## monoclinic Na3RhO4 (P2/c)
r2SCAN meta-GGA results
shortest Rh–O distance: 1.91 Å
shortest Na–O distance: 2.25 Å

## Rb4Ce3PuS8 (R-3m)
r2SCAN+rVV10 results
shortest Pu–S distance: 2.84 Å
shortest Ce–S distance: 2.87 Å
shortest Rb–S distance: 3.34 Å

## monoclinic Pr2Nb2O7Cl2 (C2/m)
r2SCAN meta-GGA results
shortest Nb–O distance: 1.91 Å
shortest Pr–O distance: 2.45 Å
shortest Pr–Cl distance: 2.90 Å

## Ca2Mg5Au3 (Cmc21)
r2SCAN meta-GGA results
shortest Mg–Au distance: 2.72 Å
shortest Ca–Au distance: 2.98 Å

## rhombohedral YAgAl2 (R-3m)
r2SCAN meta-GGA results
shortest Ag–Al distance: 2.70 Å
shortest Y–Al distance: 3.17 Å
shortest Y–Ag distance: 3.21 Å

## triclinic C12H11N3O7 (P-1)
r2SCAN+rVV10 results
shortest H–O distance: 1.07 Å
shortest C–H distance: 1.08 Å
shortest O–N distance: 1.23 Å
shortest C–O distance: 1.31 Å
NN C–C separation: 1.37 Å

## monoclinic K2AcPaTe4 (P2/m)
r2SCAN+rVV10 results
shortest Pa–Te distance: 3.19 Å
shortest Ac–Te distance: 3.31 Å
shortest K–Te distance: 3.46 Å

## tetragonal In8Bi (I4/mmm)
r2SCAN meta-GGA results
NN In–In separation: 3.26 Å
shortest In–Bi distance: 3.34 Å

## RuIr6Zn (P4/mmm)
r2SCAN meta-GGA results
NN Ir–Ir separation: 2.68 Å
shortest Ru–Ir distance: 2.68 Å
shortest Ir–Zn distance: 2.71 Å

## rhombohedral Ag6NpCl12 (R-3)
r2SCAN+U results
shortest Ag–Cl distance: 2.55 Å
shortest Np–Cl distance: 2.62 Å

## triclinic C11H14N4O9Zn (P-1)
r2SCAN+rVV10 results
shortest O–H distance: 0.97 Å
shortest N–H distance: 1.01 Å
shortest C–H distance: 1.08 Å
shortest C–O distance: 1.23 Å
shortest C–N distance: 1.31 Å
NN C–C separation: 1.39 Å

## tetragonal KAuH3 (I4/mmm)
r2SCAN meta-GGA results
shortest Au–H distance: 1.65 Å
shortest K–H distance: 2.96 Å